Calculated properties

- reaction EtCpH* → (EtCp)* + H* on Ni/Si-terminated NiSi(111) precovered with 1.9 (EtCp) per nm², 1.54 nm² cell, EtCpH: 1-ethylcyclopentadiene: rev-vdW-DF2 (remark: this method missed its lab check on clean surfaces' barriers; any barrier to entering the layer is left out) transition-state energy referenced to the vapour-phase reactant -1.21 eV
- amorphous In-Ga-Zn oxide (In:Ga:Zn = 2:3:1), O atom (neighbours Zn at 1.98 Å (which has 4 O), In at 2.11 Å (5 O), In at 2.11 Å (6 O)), defect-free, quenched sample 8, 1 eV broadening, energy scale calibrated to ZnO's measured peak: r2SCAN with half a core hole (remark: such values missed their lab check; a learned potential made the glass) O K-edge XANES peak energy (peak 5 of 5) 543.9 eV
- reaction Al(CH3CH(CH2)CH3)(dmap)* → Al(dmap)* + CH3CH(CH2)CH3* on Al/Cu-terminated η2-CuAl(001) (axes b < c < a), dmap: 1-dimethylamino-2-propoxide: optB88-vdW//rev-vdW-DF2 (remark: this method puts whole depositions too far uphill) ΔE_rxn (species adsorbed separately) -0.03 eV
- amorphous In-Ga-Zn oxide (In:Ga:Zn = 1:2:1), In atom (bonded to 5 O; 3.31 Å from the defect) at interstitial H (charge +1; as a hydroxyl; nearest metals Ga at 2.4 Å, Ga at 2.8 Å, Ga at 2.8 Å, Zn at 2.8 Å and Ga at 2.9 Å): r2SCAN (remark: not checked against measurements; a learned potential made the glass; includes a lasting rearrangement of the glass; without the cell's charged background, about 0.2 eV higher per unit of positive charge; with the core hole its sign may differ) initial-state ΔBE(In 1s) vs. the In mean in the defect-free film 0.05 eV, initial-state In 1s core-level shift (CLS) from the same atom's binding energy in the pristine structure -0.02 eV
- ZnSe (space group F-43m) doped with 3.4×10²⁰ cm⁻³ P occupying 1.56% of the Se sublattice, periodically doped with neutral impurities, r2SCAN cell parameters from before doping, excluding SOC: r2SCAN (remark: not checked against measurements) Fermi level position below the valence band maximum 0.081 eV, depth of EF below the CB edge 1.877 eV
- monoclinic HfO2 (space group P21/c), Al on Hf's site next to Al on Hf's site, net spin 1 μB at charge +1 and 0 μB at charge 0: r2SCAN (remark: the same atoms are lower as another defect; this method missed its lab check) transition level ε(1+/0) measured from the VBM 0.18 eV, transition level ε(1+/0) measured down from the CBM 4.41 eV
- gas-phase dissociative ionization e⁻ + BH(NMe2) → BH + NMe2⁺ (rearranged) + 2 e⁻: B2GP-PLYP-D3(BJ)//ωB97X-D3(BJ) (remark: not checked against measurements) thermochemical threshold at 0 K 10.48 eV
- As2Se3 (amorphous), reaction As-Se + HCl → As-Cl + H-Se of one molecule with one As-Se bond, at one 2.4 Å bond picked as typical, with the attacked As bonded to 3 Se, and the leaving Se to 1 Se and 1 As at an angle of 97° to the bond: r2SCAN on r2SCAN+rVV10 geometries (remark: the same calculation in r2SCAN+rVV10 missed its lab check on reaction energies; a learned potential made the glass; includes a lasting rearrangement of the glass) ΔE_rxn (vs. free molecule + empty glass, negative = favourable) 0.58 eV
- the gas-phase ligand exchange RhCl3 + BBr3 → RhBrCl2 + BBr2Cl: transition-state theory with Eckart tunneling on PBE0-D3(BJ)//ωB97X-D3(BJ) (remark: not checked against measurements; in ωB97M-V at 300 °C it's limited by collisions, so only an upper bound; a ground state's spin is unsure; a lower saddle may exist; overstated, as the saddle lies below the reactants) log₁₀ of the second-order rate constant (cm³ molecule⁻¹ s⁻¹) in the infinite-pressure limit at 100 °C -9.7, log₁₀ of the second-order rate constant (cm³ molecule⁻¹ s⁻¹) in the infinite-pressure limit at 200 °C -9.6, log₁₀ of the second-order rate constant (cm³ molecule⁻¹ s⁻¹) in the infinite-pressure limit at 300 °C -9.6, log₁₀ of the second-order rate constant (cm³ molecule⁻¹ s⁻¹) in the infinite-pressure limit at 400 °C -9.6
- SiGe (space group F-43m) doped with 3.7×10²⁰ cm⁻³ O occupying 1.56% of the Ge sublattice, ordered alloy, periodic array of neutral dopants, at the undoped r2SCAN lattice, site symmetry mm2, no spin-orbit coupling: r2SCAN (remark: not checked against measurements) shift of the lowest split CBM level upon doping -0.029 eV, CB-edge spectral weight in the lowest split level 85 %, energy shift on doping of the second-lowest component of the split conduction band minimum 0.103 eV, unfolded spectral weight of the second-lowest component of the split conduction band minimum 7 %
- H-terminated Si(111) (one H per surface Si) after addition of 1.7 HF per nm², recoil ejection of Si from the surface, kick along the outward normal to the Si atom and not to its ligands, which has 1 Si-Si, 2 Si-F and 1 Si-H bonds to the surface or its ligands and lies 0.65 Å below the highest atom, 1.15 nm² cell at 0 K, one trajectory after a recoil of 5.19 eV: r2SCAN molecular dynamics (remark: may be off, as the trajectory didn't conserve energy well) potential energy gained by the system at time 21.96 fs 2.55 eV, potential energy gained by the system at time 49.67 fs 3.16 eV, potential energy gained by the system at time 81.43 fs 3.44 eV, potential energy gained by the system at time 118 fs 4.16 eV
- water-induced Ge–O bond scission in aqueous Ge(OH)3-OGe(OH)3 (a molecular model of GeO2), +2 explicit H2O, pure H2O, associative: ωB97M-V/SMD//B3LYP-D4 (remark: this method missed its lab check; in ωB97M-V/SMD it lies below a neighboring minimum, so is no barrier from that side) Gibbs energy ΔG at 25 °C of transition state 2 (2 hydrogen transfers) referenced to infinitely separated reactants 57.6 kJ mol⁻¹, ΔG of TS3 vs. separated reactants (Ge-O bond breaking, 2 H transfers, 25 °C) 58.6 kJ mol⁻¹
- hexagonal GaN, Li incorporated on the Ga sublattice complexed with S incorporated on the N sublattice (Li_Ga–S_N), total magnetic moment 2 μB for q = +1 and 1 μB for q = 0: HSE06 (remark: such energies were too low in their lab check) Eem for electron capture at q = +1 (vertical, if radiative) 2.15 eV, vertical photoionisation energy for hole release from charge state +1 1.06 eV
- In-Ga-Zn oxide (amorphous, 3:2:1 metal atomic ratio), O atom (bonded to 2 In and 1 Ga at 1.86 to 2.10 Å), pristine, quenched model 5: HSE06 on r2SCAN geometries (remark: such values missed their lab check; a learned potential made the glass) ¹⁷O quadrupolar coupling constant C_Q 5.52 MHz
- the gas-phase protolysis WOCl4 + CH3C(O)OH → WO(CH3C(O)O)Cl3 + HCl: PBE0-D3(BJ)//ωB97X-D3(BJ) (remark: the same calculation in ωB97M-V missed its lab check on transition metals' reaction enthalpies) reaction enthalpy ΔHr (298 K) -9.8 kJ mol⁻¹
- monoclinic ZrO2 (space group P21/c), Cl incorporated on the O sublattice (Cl_O), O site surrounded by 3 Zr atoms averaging 2.09 Å away, m_tot(q = 0) = 1 μB, m_tot(q = -1) = 0 μB: DD-r2SCAN (remark: a lower electronic state was found; the host also self-traps holes; such values missed their lab check) vertical emission energy for radiative hole capture at charge state -1 4.98 eV
- near-interface V_Al, SiO2 on the polar faces of Al0.25Ga0.75N, IF 1, metal-face (0001) Al0.25Ga0.75N against SiO2, depth 5.8 Å in Al0.25Ga0.75N, NN: 4 N: HSE06 (remark: one site in one model; a metastable level; the defect moves or rebonds away from this site; not converged with the cell's size; an unsure charge correction; this method missed its lab check; includes rebonding) defect level above the Al0.25Ga0.75N VBM for a change of charge from +3 to +2 with atoms frozen in the initial-state geometry 2.44 eV, Franck-Condon relaxation energy in charge state +2 after the vertical transition from +3 1.10 eV, defect level above the Al0.25Ga0.75N VBM for a change of charge from +2 to +3 with atoms frozen in the initial-state geometry 0.23 eV, Franck-Condon relaxation energy in charge state +3 after the vertical transition from +2 1.11 eV, offset ΔQ of the potential energy minima in the configuration coordinate diagram, +3/+2 4.7 amu^½ Å
- clean Ir(111), band of the skeletal bend at N bonded to two C and two Ir (mixed with the rock of CH3 bonded to N; the higher in wavenumber of 2 such; one mode per cell) at the reacting site after the step SiMe3* → SiMe2* + Me* (earlier: SiMe3(NMe2) dissociates at its bond to NMe2), 1.0 nm² supercell: rev-vdW-DF2 (remark: such values missed their lab check in r2SCAN+rVV10; the product may have lower forms) ω_harm 520 1/cm
- the gas-phase dissociative electron attachment e⁻ + WCl3Br2 → WCl2Br2⁻ + Cl: CCSD(T)//ωB97X-D3(BJ) (remark: not checked against measurements; a large triples correction) thermochemical threshold at 0 K 0.35 eV
- Si–O bond cleavage in Si(OH)2F-OSiH3 (a cluster model of SiO2) by OH⁻ in aqueous solution, explicit solvation by 6 further H2O, 1 mol dm⁻³ etchant, by an associative mechanism: B3LYP-D4/C-PCM (remark: this method missed its lab check) free energy rise between the two structures that determine the ωB97M-V barrier (25 °C) 68.9 kJ mol⁻¹
- restructured a-Si3N4 with NH2 and NH, one impact of a neutral 5 eV H atom, incident along the normal, aimed at a point 0.1 Å from the highest Si atom, on a line that passes 0.60 Å from H 0.7 Å above the top and 0.66 Å from N at the top, slab at 0 K: PBEsol on r2SCAN geometries (remark: not checked against measurements; a longer run might end differently; one trajectory, not a mean; a learned potential made the glass; too near zero to tell its sign) lasting ΔE: relaxed slab with H and whatever it lost, at rest, minus pristine slab and free H 0.01 eV
- film of HfO2 on SiO2-covered Si(110), Hf atom (bonded to 6 O at 1.97 to 2.53 Å; 1.9 Å from the defect's centre; 1.1 Å into the amorphous HfO2 from the SiO2/HfO2 interface nearest the channel's upper face) at an O vacancy (charge 0; 0.9 Å into the amorphous HfO2 from the SiO2/HfO2 interface nearest the channel's upper face) in a stack: r2SCAN ΔSCF on HSE06 geometries (remark: atoms' shifts narrowly missed their lab check; one small model of the interface; a final state kept from drawing electrons into an empty level; the frozen core made Hf's shifts 21% too large in test molecules) Hf 4f binding energy shift relative to the average inside the defect-free amorphous HfO2 -0.47 eV
- isolated Na atom on suspended defect-free graphene, strained 2% biaxially in tension, at the transition state for crossing the sheet: r2SCAN+rVV10 perpendicular distance from the mid-plane of the sheet 0.15 Å, Bader partial charge of sodium 0.81 e, Hirshfeld spin population of Na, N↑ − N↓ 0.05 μ_B, total magnetic moment 1 μ_B, r_min(Na–C) 2.08 Å, deformation energy of the sheet 13.39 eV
- gas-phase ligand exchange SiH(CH3)3 + Si(CH3)3(N(CH3)2) → SiH(CH3)2(N(CH3)2) + Si(CH3)4: ωB97X-D3(BJ) ΔS of reaction at 1 bar and 298 K -6.1 J/(mol K), zero-point vibrational energy contribution to the heat of reaction 0.0 kJ mol⁻¹